formula	system	theory	remark	result
a-GaZnO (Ga:Zn = 2:1)	H atom (neighbours Ga at 1.63 Å (which has 3 O), Zn at 1.92 Å (3 O); nearest O at 2.65 and 2.71 Å) at an O vacancy holding one H (charge 0; as H on metal; the missing O was bonded to 2 Ga and 1 Zn; nearest metals Zn at 1.9 Å, Ga at 2.0 Å, Ga at 2.5 Å, Ga at 2.7 Å and Ga at 3.2 Å)	DFT (r2SCAN)	not checked against measurements; a learned potential made the glass; this form is never the stable one in HSE06	isotropic hyperfine coupling a_iso(¹H) 24.3 MHz; ¹H HFCC (smallest-magnitude principal component) 21.2 MHz; ¹H hyperfine coupling tensor principal component (intermediate in magnitude) 23.1 MHz; ¹H A-tensor principal value (largest by absolute value) 28.5 MHz
a-InGaO (In:Ga = 1:1)	H atom (neighbours Ga at 1.64 Å (which has 4 O), In at 2.14 Å (5 O); nearest O at 2.49 and 2.56 Å) at an O vacancy holding one H (charge 0; as H on metal; the missing O was bonded to 1 In and 2 Ga; nearest metals In at 1.6 Å, Ga at 2.0 Å, Ga at 2.7 Å, Ga at 3.5 Å and In at 3.7 Å)	LAK on r2SCAN geometries	not checked against measurements; a learned potential made the glass; this form is never the stable one in HSE06	isotropic hyperfine coupling a_iso(¹H) 13.8 MHz; ¹H HFCC (smallest-magnitude principal component) 11.9 MHz; ¹H hyperfine coupling tensor principal component (intermediate in magnitude) 12.6 MHz; ¹H A-tensor principal value (largest by absolute value) 17.0 MHz
non-crystalline InGaZnO₄ formed by cooling at 3 kelvin per picosecond	H atom (neighbours Zn at 1.81 Å (which has 4 O), Zn at 1.88 Å (4 O); nearest O at 2.45 and 2.47 Å) with the most spin in its sphere at interstitial H (charge 0; as H on metal; nearest metals Zn at 1.8 Å, Zn at 1.9 Å, In at 2.5 Å, Ga at 2.8 Å and Zn at 3.4 Å)	DFT (r2SCAN)	a learned potential made the glass; the structure isn't a minimum in HSE06; this form is never the stable one in HSE06	isotropic hyperfine coupling a_iso(¹H) 831 MHz; ¹H HFCC (smallest-magnitude principal component) 829 MHz; ¹H hyperfine coupling tensor principal component (intermediate in magnitude) 831 MHz; ¹H A-tensor principal value (largest by absolute value) 833 MHz
a-In–Ga–Zn–O with cation ratio In:Ga:Zn = 1:1:4	H that isn't a hydroxyl's at interstitial H (charge 0; with a neutral H atom or a hole on O)	LAK on r2SCAN geometries	a learned potential made the glass; such forms are almost never the stable ones; most sites ionize in HSE06	site-averaged isotropic hyperfine constant of ¹H (8 sites) 656 MHz; minimum isotropic ¹H hyperfine coupling constant over 8 sites 368 MHz; maximum isotropic ¹H hyperfine coupling constant over 8 sites 977 MHz; ¹H isotropic HFCC std. dev. (1σ, 8 sites) 208 MHz
amorphous In-Ga-Zn oxide (In:Ga:Zn = 3:1:1)	H atom (neighbours In at 1.72 Å (which has 4 O), In at 2.18 Å (4 O); nearest O at 2.11 and 2.61 Å) at an O vacancy holding one H (charge 0; as H on metal; the missing O was bonded to 3 In and 1 Ga; nearest metals Ga at 1.6 Å, In at 2.3 Å, In at 2.5 Å, In at 3.6 Å and Ga at 3.8 Å)	DFT (r2SCAN)	not checked against measurements; a learned potential made the glass; it may ionize in a larger cell; this form is never the stable one in HSE06	isotropic hyperfine coupling a_iso(¹H) 92.4 MHz; ¹H HFCC (smallest-magnitude principal component) 90.4 MHz; ¹H hyperfine coupling tensor principal component (intermediate in magnitude) 90.9 MHz; ¹H A-tensor principal value (largest by absolute value) 95.7 MHz
a-GaZnO (Ga:Zn = 1:5)	H atom (neighbours Zn at 1.82 Å (which has 4 O), Zn at 1.84 Å (4 O); nearest O at 2.49 and 2.49 Å) with the most spin in its sphere at interstitial H (charge 0; as H on metal; nearest metals Zn at 1.8 Å, Zn at 1.8 Å, Zn at 2.7 Å, Zn at 2.9 Å and Zn at 2.9 Å)	DFT (r2SCAN)	a learned potential made the glass; this form is never the stable one in HSE06	isotropic hyperfine coupling a_iso(¹H) 671 MHz; ¹H HFCC (smallest-magnitude principal component) 670 MHz; ¹H hyperfine coupling tensor principal component (intermediate in magnitude) 670 MHz; ¹H A-tensor principal value (largest by absolute value) 672 MHz
amorphous In-Ga-Zn oxide (In:Ga:Zn = 1:3:2)	H atom (neighbours Zn at 1.66 Å (which has 3 O), Ga at 1.69 Å (3 O); nearest O at 2.58 and 2.79 Å) at an O vacancy holding one H (charge 0; as H on metal; the missing O was bonded to 2 Ga and 1 Zn; nearest metals Ga at 1.7 Å, Ga at 1.8 Å, Zn at 2.0 Å, Ga at 3.5 Å and Zn at 3.6 Å)	LAK on r2SCAN geometries	not checked against measurements; a learned potential made the glass; this form is never the stable one in HSE06	isotropic hyperfine coupling a_iso(¹H) 204 MHz; ¹H HFCC (smallest-magnitude principal component) 201 MHz; ¹H hyperfine coupling tensor principal component (intermediate in magnitude) 203 MHz; ¹H A-tensor principal value (largest by absolute value) 208 MHz
a-GaZnO (Ga:Zn = 5:1)	H atom (neighbours Ga at 1.67 Å (which has 4 O), Ga at 1.94 Å (4 O); nearest O at 2.43 and 2.52 Å) at an O vacancy holding two H (charge +1; as one H on metal and a hydroxyl; the missing O was bonded to 3 Ga; nearest metals Ga at 1.8 Å, Ga at 1.9 Å, Ga at 2.3 Å, Zn at 2.8 Å and Ga at 3.0 Å)	DFT (r2SCAN)	not checked against measurements; a learned potential made the glass; this form is never the stable one in HSE06	isotropic hyperfine coupling a_iso(¹H) 21.6 MHz; ¹H HFCC (smallest-magnitude principal component) 18.6 MHz; ¹H hyperfine coupling tensor principal component (intermediate in magnitude) 19.4 MHz; ¹H A-tensor principal value (largest by absolute value) 26.6 MHz
a-In–Ga–Zn–O with cation ratio In:Ga:Zn = 2:1:3	H atom (neighbours Zn at 1.69 Å (which has 3 O), In at 2.10 Å (4 O); nearest O at 2.75 and 2.83 Å) at an O vacancy holding one H (charge 0; as H on metal; the missing O was bonded to 2 In, 1 Ga and 1 Zn; nearest metals Zn at 2.1 Å, In at 2.2 Å, In at 2.2 Å, Ga at 2.2 Å and Zn at 3.4 Å)	DFT (r2SCAN)	not checked against measurements; a learned potential made the glass; this form is never the stable one in HSE06	isotropic hyperfine coupling a_iso(¹H) 131 MHz; ¹H HFCC (smallest-magnitude principal component) 127 MHz; ¹H hyperfine coupling tensor principal component (intermediate in magnitude) 129 MHz; ¹H A-tensor principal value (largest by absolute value) 138 MHz
amorphous In-Ga-Zn oxide (In:Ga:Zn = 1:4:1)	H atom (neighbours Ga at 1.62 Å (which has 3 O), Ga at 1.81 Å (4 O); nearest O at 2.55 and 2.64 Å; H at 2.25 Å) at an O vacancy holding two H (charge +1; as two H on metals; the missing O was bonded to 3 Ga and 1 Zn; nearest metals Ga at 1.8 Å, Ga at 2.0 Å, Ga at 2.4 Å, Zn at 2.5 Å and Ga at 3.5 Å)	LAK on r2SCAN geometries	a learned potential made the glass; the structure isn't a minimum in HSE06; this form is never the stable one in HSE06	isotropic hyperfine coupling a_iso(¹H) 26.2 MHz; ¹H HFCC (smallest-magnitude principal component) 21.8 MHz; ¹H hyperfine coupling tensor principal component (intermediate in magnitude) 22.7 MHz; ¹H A-tensor principal value (largest by absolute value) 34.0 MHz
a-InZnO (In:Zn = 1:1)	H atom (neighbours In at 1.83 Å (which has 4 O), In at 2.12 Å (5 O); nearest O at 2.71 and 2.72 Å) at an O vacancy holding two H (charge +1; as two H on metals; the missing O was bonded to 2 In and 1 Zn; nearest metals Zn at 1.8 Å, In at 2.1 Å, In at 2.2 Å, In at 3.2 Å and In at 3.4 Å)	LAK on r2SCAN geometries	a learned potential made the glass; the structure isn't a minimum in HSE06; this form is never the stable one in HSE06	isotropic hyperfine coupling a_iso(¹H) 91 MHz; ¹H HFCC (smallest-magnitude principal component) 89.0 MHz; ¹H hyperfine coupling tensor principal component (intermediate in magnitude) 90.0 MHz; ¹H A-tensor principal value (largest by absolute value) 93.0 MHz
a-In–Ga–Zn–O with cation ratio In:Ga:Zn = 1:3:6	H atom (neighbours Ga at 1.73 Å (which has 3 O), Zn at 1.73 Å (4 O); nearest O at 2.61 and 2.62 Å) at an O vacancy holding one H (charge 0; as H on metal; the missing O was bonded to 2 Ga and 1 Zn; nearest metals Ga at 1.8 Å, Zn at 2.0 Å, Ga at 2.4 Å, Zn at 2.5 Å and Zn at 3.1 Å)	LAK on r2SCAN geometries	not checked against measurements; a learned potential made the glass; it may ionize in a larger cell; this form is never the stable one in HSE06	isotropic hyperfine coupling a_iso(¹H) 146 MHz; ¹H HFCC (smallest-magnitude principal component) 141 MHz; ¹H hyperfine coupling tensor principal component (intermediate in magnitude) 142 MHz; ¹H A-tensor principal value (largest by absolute value) 155 MHz
amorphous In-Zn oxide (In:Zn = 5:1)	H atom (neighbours Zn at 1.82 Å (which has 4 O), In at 2.11 Å (5 O), In at 2.16 Å (5 O), In at 2.38 Å (4 O); nearest O at 2.50 and 2.54 Å) at an O vacancy holding one H (charge 0; as H on metal; the missing O was bonded to 3 In and 1 Zn; nearest metals Zn at 2.1 Å, In at 2.1 Å, In at 2.2 Å, In at 2.4 Å and In at 3.4 Å)	LAK on r2SCAN geometries	not checked against measurements; a learned potential made the glass; it may ionize in a larger cell; this form is never the stable one in HSE06	isotropic hyperfine coupling a_iso(¹H) 21.7 MHz; ¹H HFCC (smallest-magnitude principal component) 20.3 MHz; ¹H hyperfine coupling tensor principal component (intermediate in magnitude) 20.8 MHz; ¹H A-tensor principal value (largest by absolute value) 24.1 MHz
a-In–Ga–Zn–O with cation ratio In:Ga:Zn = 3:2:1	H atom (neighbours Ga at 1.76 Å (which has 2 O), In at 2.00 Å (5 O), In at 2.35 Å (5 O); nearest O at 2.55 and 2.72 Å) at an O vacancy holding one H (charge 0; as H on metal; the missing O was bonded to 2 In and 1 Ga; nearest metals Ga at 1.9 Å, In at 2.0 Å, In at 2.3 Å, Ga at 3.3 Å and Zn at 3.4 Å)	LAK on r2SCAN geometries	not checked against measurements; a learned potential made the glass; it may ionize in a larger cell; this form is never the stable one in HSE06	isotropic hyperfine coupling a_iso(¹H) 71.9 MHz; ¹H HFCC (smallest-magnitude principal component) 66.4 MHz; ¹H hyperfine coupling tensor principal component (intermediate in magnitude) 67.1 MHz; ¹H A-tensor principal value (largest by absolute value) 82.1 MHz
a-InZnO (In:Zn = 1:5)	H atom (neighbours Zn at 1.69 Å (which has 4 O), Zn at 1.73 Å (3 O); nearest O at 2.31 and 2.50 Å) at interstitial H (charge 0; as H on metal; nearest metals Zn at 1.7 Å, Zn at 1.7 Å, Zn at 2.4 Å, Zn at 2.7 Å and Zn at 2.8 Å)	DFT (r2SCAN)	a learned potential made the glass; this form is never the stable one in HSE06	isotropic hyperfine coupling a_iso(¹H) 542 MHz; ¹H HFCC (smallest-magnitude principal component) 541 MHz; ¹H hyperfine coupling tensor principal component (intermediate in magnitude) 542 MHz; ¹H A-tensor principal value (largest by absolute value) 543 MHz
a-In–Ga–Zn–O with cation ratio In:Ga:Zn = 1:1:2	H atom (neighbours Zn at 1.70 Å (which has 3 O), Zn at 1.86 Å (4 O); nearest O at 2.51 and 2.54 Å; H at 2.27 Å) with the most spin in its sphere at an O vacancy holding two H (charge +1; as two H on metals; the missing O was bonded to 1 Ga and 2 Zn; nearest metals Ga at 1.9 Å, Zn at 2.0 Å, Zn at 2.2 Å, Zn at 3.2 Å and Ga at 3.3 Å)	LAK on r2SCAN geometries	a learned potential made the glass; the structure isn't a minimum in HSE06; this form is never the stable one in HSE06	isotropic hyperfine coupling a_iso(¹H) 644 MHz; ¹H HFCC (smallest-magnitude principal component) 642 MHz; ¹H hyperfine coupling tensor principal component (intermediate in magnitude) 643 MHz; ¹H A-tensor principal value (largest by absolute value) 648 MHz
amorphous Ga₂O₃	H atom (neighbours Ga at 1.77 Å (which has 4 O); nearest O at 1.86 and 2.54 Å) at interstitial H (charge 0; as H on metal; nearest metals Ga at 1.8 Å, Ga at 2.3 Å, Ga at 2.7 Å, Ga at 3.0 Å and Ga at 3.0 Å)	LAK on r2SCAN geometries	a learned potential made the glass; this form is never the stable one in HSE06	isotropic hyperfine coupling a_iso(¹H) 907 MHz; ¹H HFCC (smallest-magnitude principal component) 899 MHz; ¹H hyperfine coupling tensor principal component (intermediate in magnitude) 908 MHz; ¹H A-tensor principal value (largest by absolute value) 916 MHz
a-In–Ga–Zn–O with cation ratio In:Ga:Zn = 2:1:1	H atom (neighbours Zn at 1.68 Å (which has 3 O), Ga at 1.70 Å (4 O); nearest O at 2.44 and 2.52 Å; H at 1.94 Å) at an O vacancy holding two H (charge +1; as two H on metals; the missing O was bonded to 1 In, 1 Ga and 1 Zn; nearest metals Zn at 1.7 Å, Ga at 2.0 Å, In at 2.3 Å, Ga at 2.8 Å and Zn at 3.6 Å)	LAK on r2SCAN geometries	a learned potential made the glass; the structure isn't a minimum in HSE06; this form is never the stable one in HSE06	isotropic hyperfine coupling a_iso(¹H) 389 MHz; ¹H HFCC (smallest-magnitude principal component) 384 MHz; ¹H hyperfine coupling tensor principal component (intermediate in magnitude) 386 MHz; ¹H A-tensor principal value (largest by absolute value) 397 MHz
a-In–Ga–Zn–O with cation ratio In:Ga:Zn = 5:1:6	H atom (neighbours Ga at 1.78 Å (which has 4 O); nearest O at 1.94 and 2.50 Å) at interstitial H (charge 0; as H on metal; nearest metals Ga at 1.8 Å, Zn at 2.6 Å, Zn at 2.7 Å, Ga at 2.7 Å and In at 3.1 Å)	LAK on r2SCAN geometries	a learned potential made the glass; this form is never the stable one in HSE06	isotropic hyperfine coupling a_iso(¹H) 899 MHz; ¹H HFCC (smallest-magnitude principal component) 891 MHz; ¹H hyperfine coupling tensor principal component (intermediate in magnitude) 899 MHz; ¹H A-tensor principal value (largest by absolute value) 906 MHz
a-In–Ga–Zn–O with cation ratio In:Ga:Zn = 10:1:1	H atom (neighbours In at 1.87 Å (which has 4 O), In at 1.95 Å (4 O); nearest O at 2.76 and 2.82 Å) at an O vacancy holding one H (charge 0; as H on metal; the missing O was bonded to 4 In; nearest metals In at 1.9 Å, In at 2.3 Å, Zn at 2.6 Å, In at 2.8 Å and In at 2.9 Å)	DFT (r2SCAN)	not checked against measurements; a learned potential made the glass; it may ionize in a larger cell; this form is never the stable one in HSE06	isotropic hyperfine coupling a_iso(¹H) 29.9 MHz; ¹H HFCC (smallest-magnitude principal component) 28.0 MHz; ¹H hyperfine coupling tensor principal component (intermediate in magnitude) 28.4 MHz; ¹H A-tensor principal value (largest by absolute value) 33.4 MHz
a-In–Ga–Zn–O with cation ratio In:Ga:Zn = 3:1:2	H atom (neighbours Zn at 1.84 Å (which has 4 O), In at 2.31 Å (5 O); nearest O at 2.17 and 2.40 Å) with the most spin in its sphere at interstitial H (charge 0; as H on metal; nearest metals Zn at 1.8 Å, In at 2.3 Å, In at 2.8 Å, Zn at 3.0 Å and Ga at 3.1 Å)	LAK on r2SCAN geometries	a learned potential made the glass; the structure isn't a minimum in HSE06; this form is never the stable one in HSE06	isotropic hyperfine coupling a_iso(¹H) 1016 MHz; ¹H HFCC (smallest-magnitude principal component) 1011 MHz; ¹H hyperfine coupling tensor principal component (intermediate in magnitude) 1015 MHz; ¹H A-tensor principal value (largest by absolute value) 1021 MHz
a-GaZnO (Ga:Zn = 1:1)	H atom (neighbours Zn at 2.05 Å (which has 3 O); nearest O at 2.64 and 2.89 Å; H at 0.764 Å) at an O vacancy holding two H (charge +1; as H2; the missing O was bonded to 2 Ga and 2 Zn; nearest metals Ga at 1.9 Å, Zn at 2.4 Å, Zn at 3.0 Å, Zn at 3.0 Å and Ga at 3.1 Å)	DFT (r2SCAN)	not checked against measurements; a learned potential made the glass; this form is never the stable one in HSE06	isotropic hyperfine coupling a_iso(¹H) -10.1 MHz; ¹H HFCC (smallest-magnitude principal component) 3.1 MHz; ¹H hyperfine coupling tensor principal component (intermediate in magnitude) -16.5 MHz; ¹H A-tensor principal value (largest by absolute value) -17.1 MHz
a-InGaO (In:Ga = 1:5)	H atom (neighbours Ga at 1.57 Å (which has 3 O); nearest O at 2.66 and 2.73 Å) at an O vacancy holding one H (charge 0; as H on metal; the missing O was bonded to 1 In and 2 Ga; nearest metals Ga at 1.9 Å, In at 2.1 Å, Ga at 2.1 Å, Ga at 3.1 Å and Ga at 3.6 Å)	DFT (r2SCAN)	not checked against measurements; a learned potential made the glass; this form is never the stable one in HSE06	isotropic hyperfine coupling a_iso(¹H) 69.7 MHz; ¹H HFCC (smallest-magnitude principal component) 63.8 MHz; ¹H hyperfine coupling tensor principal component (intermediate in magnitude) 65.2 MHz; ¹H A-tensor principal value (largest by absolute value) 80.3 MHz
a-GaZnO (Ga:Zn = 1:2)	H atom (neighbours Zn at 1.73 Å (which has 4 O), Zn at 1.92 Å (4 O); nearest O at 2.49 and 2.51 Å) with the most spin in its sphere at interstitial H (charge 0; as H on metal; nearest metals Zn at 1.7 Å, Zn at 1.9 Å, Zn at 2.9 Å, Zn at 3.0 Å and Ga at 3.1 Å)	DFT (r2SCAN)	a learned potential made the glass; this form is never the stable one in HSE06	isotropic hyperfine coupling a_iso(¹H) 669 MHz; ¹H HFCC (smallest-magnitude principal component) 668 MHz; ¹H hyperfine coupling tensor principal component (intermediate in magnitude) 669 MHz; ¹H A-tensor principal value (largest by absolute value) 670 MHz
amorphous In-Ga-Zn oxide (In:Ga:Zn = 2:3:1)	H atom (neighbours Ga at 1.63 Å (which has 4 O), Ga at 2.00 Å (5 O); nearest O at 2.41 and 2.53 Å) at an O vacancy holding one H (charge 0; as H on metal; the missing O was bonded to 2 In and 2 Ga; nearest metals In at 1.7 Å, Zn at 1.8 Å, Ga at 2.2 Å, Ga at 3.2 Å and Ga at 3.6 Å)	HSE06 on r2SCAN geometries	not checked against measurements; a learned potential made the glass; it may ionize in a larger cell; this form is never the stable one in HSE06	isotropic hyperfine coupling a_iso(¹H) 25.3 MHz; ¹H HFCC (smallest-magnitude principal component) 24.2 MHz; ¹H hyperfine coupling tensor principal component (intermediate in magnitude) 24.6 MHz; ¹H A-tensor principal value (largest by absolute value) 27.2 MHz
amorphous In-Ga oxide (In:Ga = 1:2)	H atom (neighbours Ga at 1.79 Å (which has 3 O), Ga at 2.16 Å (4 O); nearest O at 2.32 and 2.51 Å; H at 0.910 Å) at an O vacancy holding two H (charge +1; as H2; the missing O was bonded to 4 Ga; nearest metals Ga at 1.9 Å, Ga at 2.2 Å, Ga at 2.3 Å, Ga at 2.3 Å and Ga at 3.3 Å)	LAK on r2SCAN geometries	not checked against measurements; a learned potential made the glass; this form is never the stable one in HSE06	isotropic hyperfine coupling a_iso(¹H) 113 MHz; ¹H HFCC (smallest-magnitude principal component) 89.0 MHz; ¹H hyperfine coupling tensor principal component (intermediate in magnitude) 92.0 MHz; ¹H A-tensor principal value (largest by absolute value) 159 MHz